Crystal; Case; Theory; Remark; ETS − EIS, with the adsorbed state as initial state (IS) [eV]; Energy of the transition state with respect to the separated reactants [eV]
amorphous SiO₂ slab terminated by 4.1 F per nm²; reaction aniline → NHPh* + H* (by N-H scission, opening one of the surface's Si-O bonds), slab cell with a surface area of 1.45 nm²; ωB97M-V//r²SCAN+rVV10; "r2SCAN+rVV10 missed its lab check on barriers; one patch of a glass that a learned potential made; the slab has a lower form"; 1.43; 0.66